Formula & Symmetry & Case & Functional & Remark & Result \\
\hline
substrate-free Hf₀.₅Zr₀.₅O₂ film with a thickness of 8 cation layers, cut parallel to the (011) plane of the polar Pca21 crystal & - & polar axis c, Hf and Zr in alternate planes, with 3 H2O taken up on each face per 37 Å² cell & r2SCAN+rVV10 & not checked against measurements & mean M–(μ_3-O) bond distance on the face with positive bound charge 2.09 angstrom; average Bader charge on O atoms bonded to 3 cations at the positively polarized surface -1.31 e; average length of the bond from OH to its 1 coordinating metal ion at the positive polar termination 2.11 angstrom; mean Bader charge on OH bonded to 1 cation at the positive polar face -0.70 e; mean length of the bonds from OH to its 2 coordinating metal ions at the positive polar termination 2.19 angstrom; average Bader charge q_B of OH bridging 2 cations on the positively polarised face -0.72 e \\
amorphous In-Ga-Zn oxide (In:Ga:Zn = 2:3:1) & - & O atom (bonded to 2 In and 2 Zn; 3.18 Å from the defect) at interstitial H (charge -1; as H on metal; nearest metals In at 1.8 Å, Ga at 1.8 Å, Zn at 2.8 Å, Ga at 3.0 Å and In at 3.1 Å) & r²SCAN & not checked against measurements; a learned potential made the glass; usually not the lowest form at this charge; without the cell's charged background, about 0.2 eV higher per unit of positive charge; with the core hole its sign may differ & initial-state O 1s binding energy relative to the average for oxygen in the defect-free film -0.54 eV; O 1s BE shift (initial state only, same atom, defective minus pristine) -0.04 eV \\
a-InGaZnO₄ (low density, 5.53 g/cc) & - & Zn atom (bonded to 4 O; 3.15 Å from the defect) at an O vacancy (charge 0; the missing O was bonded to 1 In, 1 Ga and 1 Zn; nearest metals Ga at 1.6 Å, In at 1.8 Å, Zn at 1.9 Å, Zn at 3.1 Å and Zn at 3.1 Å) & r²SCAN & not checked against measurements; a learned potential made the glass; includes a lasting rearrangement of the glass; with the core hole its sign may differ & initial-state Zn 1s binding energy relative to the average for zinc in the defect-free film 0.13 eV; Zn 1s BE shift (initial state only, same atom, defective minus pristine) -0.20 eV \\
indium gallium oxide (amorphous, 3 In per 1 Ga) & - & O atom (bonded to 3 In and 1 Ga; 2.73 Å from the defect) at an O vacancy holding one H (charge -1; as H on metal; the missing O was bonded to 2 In and 2 Ga; nearest metals Ga at 2.0 Å, In at 2.2 Å, In at 2.4 Å, Ga at 2.5 Å and Ga at 3.3 Å) & LAK on r2SCAN geometries & such values missed their lab check; a learned potential made the glass; it may ionize in a larger cell; metals trap two of the electrons, and in HSE06 such forms are almost never as stable as charge +1; includes a lasting rearrangement of the glass & C_Q (e²qQ/h) of ¹⁷O -2.44 MHz \\
polar orthorhombic (Pca21) HfO2 with Sn on 6.25% of the cation sites & - & (111) film at 0% biaxial strain, one quasi-random Hf30Sn2O64 cell, single domain, axis 1 the long one and 3 along the polarization as counted from fluorite & LDA & not checked against measurements & elastic constant C44 96 GPa; elastic constant C55 97 GPa; elastic constant C66 141 GPa \\
cyclo[CH₂CH₂CH₂CH₂CH₂]* → cyclo[CH₂CH₂CH₂CH₂CH]* + H* on the Si-terminated (101̄2) surface of NbSi₂ & - & - & harmonic transition-state theory on RPBE//rev-vdW-DF2 & the reactant is unbound in this method, so this means little & log10 k_f(200 °C) in s⁻¹ -3.4; log10 k_f(300 °C) in s⁻¹ -0.8; log10 k_f(400 °C) in s⁻¹ 1.0 \\
8-formula-unit perovskite SrTiO₃ cell containing 1 Sc in place of Ti and 1 H on interstitial sites & - & lowest arrangement found, stress-free, space group P1, pseudocubic axes a ≤ b ≤ c & PBEsol on r2SCAN+rVV10 geometries & not checked against measurements & avg. Sc Born effective charge (BEC, aa component) 4.79 e; ⟨Z*_bb⟩ of Sc 5.08 e; Born effective charge along c averaged over all Sc ions 5.17 e; avg. O Born effective charge (BEC, aa component) -3.01 e; ⟨Z*_bb⟩ of O -2.95 e; Born effective charge along c averaged over all O ions -2.95 e \\
gaseous RuF(CO)4 & - & name: tetracarbonylfluororuthenium & ωB97X-D3(BJ) & - & max. bond angle C-Ru-F 168 degrees \\
reaction MoCp(CO)2(NO)* → Mo(cyclo[CCHCHCHCH])(CO)2(NO)* + H* on Mo(110) precovered with 1.7 (Cp) per nm² & - & 1.75 nm² cell & r2SCAN+rVV10//rev-vdW-DF2 & the same calculation in rev-vdW-DF2 missed its lab check on clean surfaces' barriers; an adsorbed state may be short-lived; it may split as it lands; the barrier may be too high, as the path starts above the reactants' lowest state & forward activation barrier from the adsorbed reactant 2.30 eV \\
Cl migration (inward) at RuAl(100) (Al termination) & - & 1.4 Cl atoms/nm², from its most stable site on the surface to that up to 2.15 Å deep & BEEF-vdW on rescaled rev-vdW-DF2 geometries & not checked against measurements; a lower route may have been missed; the saddle leads to a state with a displaced host atom & effective barrier for the overall process, ZPE not included 7.80 eV \\
reaction Ru(C6H6)(chd)(g) + 31/2 O2(g) → Ru(s) + 12 CO2(g) + 7 H2O(g) & - & chd: 1,3-cyclohexadiene & optB88-vdW//rev-vdW-DF2 & this method missed its lab check, putting depositions too far uphill & ΔE_el for the reaction -65.20 eV; Δ_rG at 200 °C, p_i = 1 bar for every gas -66.28 eV; Δ_rG at 300 °C, p_i = 1 bar for every gas -66.60 eV; Δ_rG at 400 °C, p_i = 1 bar for every gas -66.92 eV \\
aqueous [Cu(C2H3N3)(H2O)2]⁺ & - & distorted T-shaped, singlet, ligand bound by 1 ring N, protonated at ring N; ligand, in any protonation state: 1,2,4-triazole & ωB97M-V/SMD//B3LYP-D4 with no outer waters & - & Cu-N(ring) bond order (Wiberg) 0.26; smallest Wiberg bond order among the Cu–OH2 bonds 0.06; largest Cu–water Wiberg bond order 0.16 \\
indium zinc oxide (amorphous, 1 In per 5 Zn) & - & In atom (bonded to 5 O; 2.84 Å from the defect) at interstitial H (charge -1; as H on metal; nearest metals Zn at 1.6 Å, Zn at 1.7 Å, Zn at 2.7 Å, Zn at 2.8 Å and In at 2.8 Å) & LAK on r2SCAN geometries & such values missed their lab check, which had only other elements; a learned potential made the glass; usually not the lowest form at this charge & indium-115 quadrupolar coupling C_Q -113 MHz \\
CuCl (110) surface & - & ligand transfer Cl* + Hacac → acac* + HCl, which hands acac to a top Cu atom (originally bonded to 3 Cl), 1.60 nm² cell & ωB97M-V//r2SCAN+rVV10 & not checked against measurements; the product has a lower form; the whole slab distorted, so it may not be the real surface & reaction energy from the separated reactants to the separated products 1.51 eV; energy to desorb the gaseous product 0.33 eV \\
silicon-doped wurtzite Al₀.₇₅Sc₀.₂₅N (18.8% of the cation sites) with 6.25% compensating cation vacancies & - & stress-free, one quasi-random Al24Sc12Si9N48 cell & r2SCAN+rVV10 & - & crystallographic density 3.350 g/cm^3; effective polar phonon frequency for E ⊥ c 626 cm-1; effective polar optical phonon frequency parallel to the c axis 422 cm-1 \\
gaseous GaMe2(NHMe) & - & name: dimethyl(methylamido)gallium & ωB97M-V//ωB97X-D3(BJ) & - & cation relaxation energy (E_relaxed − E_neutral geometry) -0.54 eV \\
reaction 2 Ru(tmm)(CO)3(g) + 7 SiH2Cl2(g) → Ru2Si3(s) + 4 SiCl2(g) + 4 C2H2(g) + 6 CO(g) + 6 H2(g) + 6 HCl(g) & - & tmm: trimethylenemethane & ωB97M(2) with measured sublimation enthalpies and rev-vdW-DF2's formation energy of the solid & the same calculation in ωB97M-V missed its lab check & enthalpy of reaction at 298 K 19.03 eV \\
polar orthorhombic (Pca21) HfO2 with Ti on 25% of the cation sites & - & stress-free, one quasi-random Hf24Ti8O64 cell & r2SCAN+rVV10 & not checked against measurements & unit-cell parameter a 5.194 angstrom; lattice parameter b 4.939 angstrom; cell parameter c 4.986 angstrom \\
Cu2O & Pn-3m & Ba on Cu's site & r2SCAN with HSE06 band edges & a further charge may be stable; this method missed its lab check & highest stable defect charge state 1 e; minimum stable charge state 0.00 e \\
CCHCHC adsorbed on Mo/Si-terminated tetragonal MoSi2(110) & - & - & rev-vdW-DF2 & - & shortest C-Si distance (adsorbate C, surface Si) 1.79 angstrom; shortest C-Mo distance (adsorbate C, surface Mo) 2.37 angstrom; longest carbon-carbon bond length in the adsorbate 1.45 angstrom; adsorbate C–H bond length 1.09 angstrom \\
elementary reaction Co(CH₃N(CH₃)CH₂CHN(CH₃)CH₃)Cl₂* → CoCl₂* + CH₃N(CH₃)CH₂CHN(CH₃)CH₃* on the Si termination of CoSi₂(111) & - & - & harmonic transition-state theory on RPBE//rev-vdW-DF2 & a bond is so stretched that an adsorbate may be little more than its pieces; the barrier may be far too high, as the path may not begin at the reactant's lowest pose; no saddle was found on the path & log10 k_f(200 °C) in s⁻¹ 8.6; log10 k_f(300 °C) in s⁻¹ 9.5; log10 k_f(400 °C) in s⁻¹ 10.2 \\
bare Cu(111) surface & - & (dimethylamino)dimethyl(3,3,3-trifluoropropyl)silane adsorbed, 0.88 nm² cell & r2SCAN+rVV10 & crowded by its periodic images & adsorption energy of the intact molecule, negative when bound -1.13 eV \\
Mg2Rh5GeB2 & P4/mbm & r2SCAN structure & LAK + Boltzmann transport with a constant mean free path & the same calculation in r2SCAN missed its lab check & apparent carrier density 1/(e·abs(⟨R_H⟩)) at 295 K 0.586 ×10²² cm⁻³; μ_Hall/ℓ (T = 295 K, MFP ℓ in nm) 3.64 cm2/V·s \\
the gas-phase reaction BiH2(OH) → BiH + H2O & - & - & ωB97M(2)//PBE0-D3(BJ) & not checked against measurements; the products need a change of spin & ΔH^‡(298 K), single step 156.3 kJ mol⁻¹ \\
metathesis reaction AlF₃ + SiCl₄ → AlClF₂ + SiCl₃F in the gas phase & - & - & transition-state theory with Eckart tunneling on ωB97M-V//ωB97X-D3(BJ) & not checked against measurements & log10 per-collision reaction probability (HPL, 100 °C) -5.6; log10 per-collision reaction probability (HPL, 200 °C) -5.4; log10 per-collision reaction probability (HPL, 300 °C) -5.3; log10 per-collision reaction probability (HPL, 400 °C) -5.2 \\
layered hexagonal (held flat) GaN with B on 16.7% of the cation sites & - & clamped to the wurtzite phase's (0001) plane at -1% biaxial strain, one quasi-random Ga40B8N48 cell & r²SCAN & not checked against measurements & unit-cell parameter a 3.046 angstrom; cell parameter c 5.605 angstrom \\
amorphous indium gallium zinc oxide with an atomic ratio of In:Ga:Zn = 1:3:2 & - & Ga atom (bonded to 5 O; 3.09 Å from the defect) at an O vacancy (charge 0; the missing O was bonded to 1 In, 1 Ga and 1 Zn; nearest metals Ga at 1.4 Å, Zn at 1.6 Å, In at 2.4 Å, Ga at 3.1 Å and In at 3.4 Å) & LAK on r2SCAN geometries & such values missed their lab check; a learned potential made the glass & ⁷¹Ga quadrupole coupling C_Q (eQV_zz/h) -12.5 MHz \\
free pair of neutral boron and molybdenum atoms & - & lowest electronic state found, classical scattering by the repulsive part of the potential, Mo striking B at rest, by laboratory energy & scalar-relativistic r2SCAN & not checked against measurements & nuclear contribution to the stopping cross section at 988 eV 421 eV Å²; nuclear contribution to the stopping cross section at 2963 eV 723 eV Å²; nuclear contribution to the stopping cross section at 9876 eV 1090 eV Å²; nuclear contribution to the stopping cross section at 29628 eV 1400 eV Å² \\
restructured surface of fluorine-containing amorphous HfO₂ following exchange of 5.0 oxygen atoms per nm² for 2 F apiece & - & 1.20 nm² cell & r2SCAN+rVV10 & a rebuilt layer, which a real surface needn't reach; from a provisional projection; one patch of a glass that a learned potential made & ICOHP before modification, averaged over the intact back bonds to the F and O neighbors of surface Hf that goes on to bind 1 added F -4.25 eV; average ICOHP per intact back bond to F or O on the modified surface, for surface Hf coordinated by 1 added F -4.44 eV \\
In2O3 (Ia-3) with Sc on 6.25% of the In sites (1.9×10²¹ cm⁻³) & - & periodic array of neutral dopants, site beside 6 O, at the undoped r2SCAN lattice, site symmetry 2, no spin-orbit coupling & r²SCAN & not checked against measurements; another form is close in energy, and other methods may prefer it & doping-induced valence band edge shift (aligned at the host cores) -0.001 eV; spectral weight P_Km(k) of the valence band edge state 92 %; Sc contribution to the valence band maximum 0.2 %; change in CBM energy due to doping, with the host atom cores as reference 0.195 eV; spectral weight retained by the conduction band edge 96 %; fraction of the conduction band edge state on scandium 1.2 % \\
m-ZrO₂ & - & F interstitial defect neighboring substitutional Cl on the O site, charge +2, on the O site with 3 Zr at 2.05 to 2.16 Å & r²SCAN & - & Zr Bader charge (one atom, 2.8 Å from the defect center) 2.67 e; O Bader charge (one atom, 2.8 Å from the defect center) -1.36 e; O Bader charge (one atom, 3.0 Å from the defect center) -1.28 e; O Bader charge (one atom, 3.2 Å from the defect center) -1.33 e; Zr Bader charge (one atom, 3.5 Å from the defect center) 2.65 e; O Bader charge (one atom, 3.5 Å from the defect center) -1.28 e \\
amorphous In-Ga oxide (In:Ga = 2:1) & - & O atom (bonded to 3 In and 1 Ga; 2.69 Å from the defect) at an O vacancy (charge 0; the missing O was bonded to 4 In; nearest metals In at 1.9 Å, In at 2.1 Å, In at 2.2 Å, In at 2.6 Å and In at 3.6 Å) & HSE06 on r2SCAN geometries & such values missed their lab check; a learned potential made the glass; it may ionize in a larger cell & C_Q (e²qQ/h) of ¹⁷O 3.25 MHz \\